At the HSE06 level, K3MgCuBiO6 (space group No. 5) shows a softest optical mode frequency at q = 0 (negative if unstable) of -58.36 cm⁻¹.
According to HSE06, ScAgCd2 (space group No. 225) has a heat of formation of -0.21 eV per atom.